DFT results

amorphous SiO2 with 4.1 OH per nm², HfI4 adsorbed on a full inhibitor layer of bis(dimethylamino)dimethylsilane (bound by SiMe2(NMe2)2 + H* → SiC4H12N* + C2H7N; 2.1 per nm²), less one molecule per cell,, 1.45 nm² cell
functional: transition-state theory on r2SCAN+rVV10
remark: not checked against measurements; one patch of a glass that a learned potential made; the reference layer relaxed to a lower form; the slab has a lower form; with estimated vibrations
Ea(molecular desorption, 250 °C) in the Arrhenius rate law: 0.86 eV
log10 of the desorption prefactor of the molecularly adsorbed species in s⁻¹ at 250 °C: 18.4
log10(k_des/s⁻¹) for molecular desorption at 150 °C: 8.1
log10(k_des/s⁻¹) for molecular desorption at 250 °C: 10.1
log10(k_des/s⁻¹) for molecular desorption at 350 °C: 11.4

a-Si3N4 surface bearing 4.3 NH2 groups and 4.3 NH groups per nm², HfCl4 adsorbed on a full inhibitor layer of 1,2-ethanedithiol (bound by ethanedithiol + NH2* → C2H5S2* + NH3; 3.4 per nm²), less one molecule per cell,, 1.16 nm² cell
functional: transition-state theory on ωB97M-V//r2SCAN+rVV10
remark: not checked against measurements; one patch of a glass that a learned potential made; the reference layer relaxed to a lower form; the slab has a lower form; with estimated vibrations
Ea(molecular desorption, 250 °C) in the Arrhenius rate law: 1.41 eV
log10(k_des/s⁻¹) for molecular desorption at 150 °C: 0.6
log10(k_des/s⁻¹) for molecular desorption at 250 °C: 3.8
log10(k_des/s⁻¹) for molecular desorption at 350 °C: 6.0

bare ruthenium(0001), HfCl4 adsorbed on a full inhibitor layer of iodoethane (bound by EtI → C2H4* + I* + ½ H2; 2.5 per nm²), less one molecule per cell,, 1.57 nm² cell
functional: transition-state theory on r2SCAN+rVV10
remark: not checked against measurements; with estimated vibrations
Ea(molecular desorption, 250 °C) in the Arrhenius rate law: 2.73 eV
log10 of the desorption prefactor of the molecularly adsorbed species in s⁻¹ at 250 °C: 17.6
log10(k_des/s⁻¹) for molecular desorption at 150 °C: -15.0
log10(k_des/s⁻¹) for molecular desorption at 250 °C: -8.7
log10(k_des/s⁻¹) for molecular desorption at 350 °C: -4.5